First-principles data

* CsSrCu4Si2 in P63/mmc, hexagonal: r²SCAN+rVV10 enthalpy of formation -0.20 eV atom⁻¹
* YAl2Ge2 in P-3m1, trigonal: PBE enthalpy of formation -0.42 eV atom⁻¹
* TiNbPt8 in P-3m1, trigonal: r2SCAN enthalpy of formation -0.66 eV atom⁻¹
* LiPtInGa in F-43m, cubic: r2SCAN enthalpy of formation -0.58 eV atom⁻¹
* GaGe14VO32 in Cmmm, orthorhombic: r²SCAN+rVV10 enthalpy of formation -1.95 eV atom⁻¹
* Ni9Sn2Te2 in I4mm, tetragonal: r2SCAN enthalpy of formation -0.14 eV atom⁻¹
* ThTeF2 in P4/nmm, tetragonal: r²SCAN+D4 enthalpy of formation -3.34 eV atom⁻¹
* BiSbS3 in Pnma: r2SCAN enthalpy of formation -0.36 eV atom⁻¹
* LuOs2Si2 in I4/mmm, tetragonal: r²SCAN+rVV10 enthalpy of formation -0.73 eV atom⁻¹
* Cs3NO4 in Pmmn, orthorhombic: PBE enthalpy of formation -0.93 eV atom⁻¹
* Na2MoO4 in Fd-3m: r²SCAN+U enthalpy of formation -2.16 eV atom⁻¹; vs expt.: formation enthalpy = -368 kcal/mol (298 K)
* CoNiP in Pnma: r2SCAN enthalpy of formation -0.51 eV atom⁻¹
* Rb3Pb2F11 in I4/mmm, tetragonal: r2SCAN enthalpy of formation -2.52 eV atom⁻¹
* HgCo2S2 in I4/mmm, tetragonal: PBE enthalpy of formation -0.33 eV atom⁻¹
* matlockite-type lead bromide fluoride: r2SCAN enthalpy of formation -1.86 eV atom⁻¹
* NaGaTe2 in I-42d: r²SCAN+rVV10 enthalpy of formation -0.69 eV atom⁻¹
* AcInSi in P-6m2: r2SCAN enthalpy of formation -0.55 eV atom⁻¹
* LaCuBiAs in P4/nmm, tetragonal: PBEsol enthalpy of formation -0.75 eV atom⁻¹
* zinc-blende GaP in F-43m: optB86b-vdW enthalpy of formation -0.41 eV atom⁻¹; vs expt.: formation enthalpy = -102.5 kJ/mol, or -0.5312 eV/atom (cubic, 298 K)
* LaYRu4 in P-3m1, trigonal: PBE enthalpy of formation -0.20 eV atom⁻¹
* Y2ON in P4/mmm, tetragonal: r2SCAN enthalpy of formation -2.56 eV atom⁻¹
* VO2(NO3) in P21/m, monoclinic: r²SCAN+rVV10 enthalpy of formation -1.35 eV atom⁻¹
* NaLiAl2O4 in R-3m, rhombohedral: HSE06 enthalpy of formation -2.73 eV atom⁻¹
* W2CO2 in P3m1: r2SCAN enthalpy of formation -1.27 eV atom⁻¹
* La2OsRhGe2 in P-4m2, tetragonal: r2SCAN enthalpy of formation -0.76 eV atom⁻¹
* ZrBi in Cmcm, orthorhombic: r2SCAN enthalpy of formation -0.48 eV atom⁻¹
* scandium monotelluride in Fm-3m, cubic: r²SCAN+rVV10 enthalpy of formation -1.29 eV atom⁻¹
* CaPd6Sn in P4/mmm, tetragonal: r2SCAN enthalpy of formation -0.51 eV atom⁻¹
* Cs2PdF6 in Fm-3m, cubic: r2SCAN enthalpy of formation -2.37 eV atom⁻¹
* SrMnF6 in R-3m, rhombohedral: r2SCAN enthalpy of formation -3.33 eV atom⁻¹
* Y2Zr3IrPt2 in Cmcm, orthorhombic: r2SCAN enthalpy of formation -0.92 eV atom⁻¹
* Cs5GdO4 in Cmc21, orthorhombic: r2SCAN enthalpy of formation -1.79 eV atom⁻¹